With HSE06@PBE, we obtain for an ultrathin sheet of Sn2HfSe6 [C2/m] (2 layers) an electron affinity of 5.4 eV.